Calculated properties

SiO$_{2}$(101) (α-cristobalite, 4.9 single silanols/nm²), band of the O-H stretch of OH bonded to Si (3 modes per cell) at the reacting site before the step O-H* + Si(nPr)(OMe)3 → O-Si(nPr)(OMe)2* + MeOH, cell covering 1.6 square nanometres by rev-vdW-DF2 (remark: such values missed their lab check in r2SCAN+rVV10) → harmonic wavenumber (intensity-weighted mean) 3622 cm-1
neutral N atom interacting with a neutral Ne atom in vacuum, lowest-energy electronic state found by scalar-relativistic r²SCAN → highest occupied orbital energy (1.3 Å apart) -4.67 eV, highest occupied orbital energy (1.4 Å apart) -4.96 eV, highest occupied orbital energy (1.5 Å apart) -4.79 eV, highest occupied orbital energy (1.6 Å apart) -5.79 eV, highest occupied orbital energy (1.8 Å apart) -7.18 eV, highest occupied orbital energy (2 Å apart) -7.98 eV
interstitial F in amorphous InGaZnO4 (cooled at 270 K/ps), at a site where it rests at charge -1 as a fluoride ion, with F bonded to Zn at 2.02 Å, Zn at 2.16 Å, In at 2.22 Å, Fermi level at the conduction band minimum, against ½F2 by HSE06 (relaxed in HSE06) (remark: a learned potential made the glass; not checked against measurements; one site in one model) → formation energy (charge -1) -3.10 eV
the aqueous cleavage of the Si-O bond of Si(OH)3-OSiH3 (a cluster model of SiO2) by F⁻, 3 further explicit waters, etchant at 1 mol/L, associative path by PBE0-D3(BJ)/SMD//B3LYP-D4 (remark: this method missed its lab check) → Gibbs energy barrier at 25 °C (largest rise from the reactants or any minimum reached first) 58.0 kJ/mol, log10 of the Eyring rate per bond in s⁻¹ (25 °C, 1 mol/L of etchant) 2.6
one Ne atom on free-standing pristine monolayer 1H-MoSe2, in its physisorption well by r²SCAN+rVV10 → distance from the sheet's mid-plane 4.63 Å, Bader charge of Ne -0.01 e, shortest distance from the guest Ne to the sheet's Se 3.51 Å, largest displacement of an atom of the sheet 0.00 Å, net spin moment 0.00 μB
amorphous InGaZnO_x (In/Ga/Zn molar ratio 5/1/3), In atom (bonded to 5 O; 3.33 Å from the defect) at an O vacancy (charge +2; the missing O was bonded to 2 In and 2 Zn; nearest metals In at 2.4 Å, Zn at 2.5 Å, Zn at 2.5 Å, In at 2.7 Å and Zn at 3.0 Å) by HSE06 on r²SCAN geometries (remark: such values missed their lab check, which had only other elements; a learned potential made the glass) → quadrupole coupling C_Q of ¹¹⁵In 260 MHz
t-HfO$_{2}$ (101) slab in vacuum (P42/nmc, 6 cation layers), Miller indices referred to a 3.6 × 3.6 × 5.2 Å cell, clean surface by one-shot HSE06 on r²SCAN+rVV10 orbitals and geometries (remark: not checked against measurements; the k-mesh can miss a band edge) → electron affinity (from the bulk band edge, mean of both faces) 2.01 eV
amorphous oxide of In and Ga in the atomic ratio 3:1, O atom (bonded to 3 In; 3.34 Å from the defect) at an O vacancy holding one H (charge +1; as H on metal; the missing O was bonded to 3 In and 1 Ga; nearest metals In at 2.0 Å, In at 2.2 Å, In at 2.3 Å, Ga at 2.9 Å and In at 3.7 Å) by LAK on r²SCAN geometries (remark: such values missed their lab check; a learned potential made the glass) → quadrupole coupling C_Q of ¹⁷O 5.44 MHz
dimerized (100) surface of Si$_{0.5}$Ge$_{0.5}$ with (2×1) periodicity and one hydrogen atom adsorbed on each dimer atom, F atom (in F2Si; bonded to Si; one of 2 alike) of reacted SiF2 (inserted into a surface Ge-Si bond), θ = 0.82 nm⁻² by r²SCAN+rVV10 (remark: one random arrangement of the alloy; other products may be lower) → bond length F-Si 1.60 Å, height above the adsorbate-free surface's top heavy atom 2.4 Å
freestanding anatase (I41/amd) TiO$_{2}$ (112) slab with 6 cation layers, substitutional NH on O sites, 1 per side per 29 Å² cell by HSE06 on r²SCAN+rVV10 geometries (remark: not checked against measurements; sensitive to the arrangement of H; the k-mesh can miss a band edge) → electron affinity (from the bulk band edge, mean of both faces) 4.27 eV
CH$_{3}$CHCH adsorbed on the (110) facet of Mo$_{3}$Si with Si as the terminating layer by optB88-vdW//rev-vdW-DF2 (remark: the same calculation in rev-vdW-DF2 missed its lab check) → formation energy (against CH4(g) and H2(g)) 2.23 eV
the gas-phase dissociative electron attachment e⁻ + Se(iPr)2 → Se(iPr)⁻ + iPr by PBE0-D3(BJ)//ωB97X-D3(BJ) (remark: not checked against measurements) → thermochemical threshold energy at 0 K 0.67 eV
CSi in #216, under [110] uniaxial tensile stress by r2SCAN → transverse strain (along [001], at 1% tensile strain) -0.4 %, transverse strain (along [001], at 2.5% tensile strain) -0.9 %, transverse strain (along [001], at 5% tensile strain) -1.8 %, transverse strain (along [001], at 7.5% tensile strain) -2.7 %, transverse strain (along [001], at 10% tensile strain) -3.6 %, transverse strain (along [001], at 12.5% tensile strain) -4.5 %
SiCl$_{3}$N(CH$_{3}$)$_{2}$ on Co/Si-terminated CoSi$_{2}$(110) by rev-vdW-DF2 → zero-point energy change on adsorption 0.01 eV, net Bader charge on the adsorbate -0.02 e, work function change on adsorption (one adsorbate per 1.21 nm²) -0.46 eV, highest harmonic wavenumber of the adsorbate 3035 cm-1
bare Cu(111), Cl atom (bonded to 3 Cu of the surface; one of 3 alike) of reacted PCl3 (split into P (on Cu) and 3 × Cl (on Cu)), coverage 1.14 per nm² by RPBE ΔSCF on r²SCAN+rVV10 geometries (remark: not checked against measurements; other products may be lower) → core-level Cl 2p3/2 binding-energy shift (relative to Cl bonded to P in gaseous PCl3, after adding the adsorbate-free surface's work function) -3.37 eV
an isolated pair of neutral H and Br atoms, lowest electronic state found by scalar-relativistic r²SCAN → highest occupied orbital energy (0.25 Å apart) -9.19 eV, highest occupied orbital energy (0.3 Å apart) -9.16 eV, highest occupied orbital energy (0.35 Å apart) -9.10 eV, highest occupied orbital energy (0.4 Å apart) -8.99 eV, highest occupied orbital energy (0.45 Å apart) -8.85 eV, highest occupied orbital energy (0.5 Å apart) -8.71 eV
polar orthorhombic (Pca2_1) Hf$_{0.5}$Zr$_{0.5}$O$_{2}$, Al on 6.25% of cation sites, Sc on 6.25% of cation sites, compensating O vacancies on 3.12% of O sites, at zero stress, single quasirandom Hf$_{14}$Zr$_{14}$Al$_{2}$Sc$_{2}$O$_{62}$ supercell without domain walls, tensor axes: 1 long axis, 3 along P (P = 0 in fluorite) by LDA (remark: not checked against measurements; a more distorted form of the stress-free polar phase is lower) → piezoelectric constant d33,f of a clamped film (along c) -5.20 pm/V
gaseous RhCp(NH3), name: ammine(cyclopentadienyl)rhodium by B2GP-PLYP-D3(BJ)//ωB97X-D3(BJ) (remark: the singlet is spin-contaminated, so the true gap is probably about twice this) → electronic energy of the singlet relative to the triplet 0.26 eV
the gas-phase dissociative ionization e⁻ + Mo(PhEt)(CO)2 → Mo(CO)2 + PhEt⁺ + 2 e⁻, PhEt: ethylbenzene by PBE0-D3(BJ)//ωB97X-D3(BJ) (remark: not checked against measurements; a ground state's spin is unsure) → thermochemical threshold energy at 0 K 11.50 eV
CHCHCCHCH* → CHCHC* + C$_{2}$H$_{2}$* step on the Si-terminated PtSi(011) surface, indexed with b < a < c by harmonic transition-state theory on rev-vdW-DF2 (remark: this method missed its lab check on barriers) → log10 of the forward rate constant in s⁻¹ (200 °C) -14.7, log10 of the forward rate constant in s⁻¹ (300 °C) -9.7, log10 of the forward rate constant in s⁻¹ (400 °C) -6.2
polar o-ZrO$_{2}$ with 3.12% of the cations replaced by Zn and 1.56% of the O sites left vacant as compensation, no applied stress, one quasirandom Zr$_{31}$ZnO$_{63}$ supercell, single-domain homogeneous reversal, Pbcm-mediated, O crossing from one side of the cation planes to the other by HSE06 on r²SCAN+rVV10 geometries → calculated band gap (at the transition state) 4.80 eV
β-Si$_{3}$N$_{4}$(0001) with NH$_{2}$ and NH coverages of 6.0 and 6.0 nm⁻², band of the antisymmetric N-H stretch of hydrogen-bonded NH2 bonded to Si (one mode per cell) at the reacting site before the step N-MoF5* + NH3 → N-MoF4(NH2)* + HF (earlier: MoF6 binds at N-H and loses F as HF; one surface proton had also moved), cell covering 1.5 square nanometres by r²SCAN+rVV10 (remark: such values missed their lab check in r2SCAN+rVV10) → harmonic wavenumber 3575 cm-1, harmonic wavenumber with D in place of H 2634 cm-1
Co replacing Mo at the (112)[1$\bar{1}$0] STGB in C11b MoSi$_{2}$, A = 0.82 nm² per solute by PBEsol (remark: not checked against measurements) → Rice-Wang change in the work of separation per solute atom (negative if embrittling) (solute left where the cleavage finds it) -1.43 eV
an isolated pair of neutral N and Tc atoms, lowest electronic state found, spin-unrestricted by scalar-relativistic r²SCAN → expectation value of S² (1 Å apart) 2.00, expectation value of S² (1.1 Å apart) 2.00, expectation value of S² (1.2 Å apart) 2.00, expectation value of S² (1.3 Å apart) 2.01, expectation value of S² (1.4 Å apart) 2.01
amorphous InGaZnO_x (In/Ga/Zn molar ratio 1/3/6), H atom (of a hydroxyl; nearest O at 1.005 and 1.65 Å; its O has Ga at 1.86 Å (which has 4 O), Zn at 1.91 Å (4 O)) at interstitial H (charge +1; as a hydroxyl; nearest metals Zn at 2.4 Å, Ga at 2.5 Å, Zn at 2.6 Å, Zn at 2.8 Å and Zn at 2.9 Å) by HSE06 on r²SCAN geometries (remark: such values missed their lab check, which had only other elements; a learned potential made the glass) → quadrupole coupling C_Q of ²H 0.181 MHz, field-gradient asymmetry η 0.11
third intermediate in the aqueous cleavage of the Si-O bond of Si(OH)2-O in the ring Si(OH)2O(Si(OH)2O)3 (a cluster model of SiO2) by HF with H3O⁺, 3 further explicit waters, etchant at 1 mol/L, its parts already together, associative path; at this point: adduct by B3LYP-D4/C-PCM → Si-O distance (bond to the leaving group) 1.967 Å, Si-F distance (new bond) 1.699 Å, angle between the new bond and the bond to the leaving group 177 degrees
Al$_{3}$Ni$_{2}$ in #164, V_NiV_Al by PBEsol (remark: not checked against measurements) → binding energy (positive if they attract) (Al vacancy and Ni vacancy) 0.60 eV
intermediate in the aqueous oxidation of the Si-Si bond of SiH2(OH)-SiH2CH3 (a cluster model of carbon-doped silicon) by HO2⁻, 3 further explicit waters, etchant at 1 mol/L, multistep oxidation; at this point: adduct by B3LYP-D4/C-PCM → Si-Si distance (bond to the leaving group) 2.353 Å
bixbyite In$_{2}$O$_{3}$, substitutional calcium impurity at the indium site (Ca$_{In}$), charge 0, spin 1/2, on the In site with 6 O at a mean 2.18 Å, about C1 symmetry, nucleus: In with 6 O at 2.13 to 2.29 Å, 4.83 Å from the atom with the most spin by HSE06 (remark: a lower, rearranged state exists; the isotropic part lacks core polarization) → isotropic ¹¹⁵In hyperfine coupling a -46.7 MHz, axial ¹¹⁵In hyperfine coupling b (A∥ = a + 2b) 1.24 MHz
RuSi in #221, O at a vacancy trap on the Ru sublattice, O with 2 Si and 1 Ru neighbors by r2SCAN (remark: rough, from a coarse k-mesh) → relaxation volume 0.9 Å³
CH$_{2}$CHCHCH$_{2}$(ads) on Ru(10$\bar{1}$5), 1.35 nm² of surface per periodic cell by r²SCAN+rVV10//rev-vdW-DF2 → mean adsorption energy per adsorbate (negative if bound) (0.7 per nm²) -3.57 eV, mean adsorption energy per adsorbate (negative if bound) (1.5 per nm²) -3.38 eV, mean adsorption energy per adsorbate (negative if bound) (2.2 per nm²) -3.06 eV, mean adsorption energy per adsorbate (negative if bound) (3.0 per nm²) -2.81 eV, mean adsorption energy per adsorbate (negative if bound) (3.7 per nm²) -2.50 eV, mean adsorption energy per adsorbate (negative if bound) (4.4 per nm²) -2.06 eV
SF$_{3}$Br + F⁻ channel of DEA to gaseous SF$_{4}$Br by ωB97M-V//ωB97X-D3(BJ) (remark: not checked against measurements; a species has a lower, rearranged form; the neutral has a lower form) → thermochemical threshold energy at 0 K -1.89 eV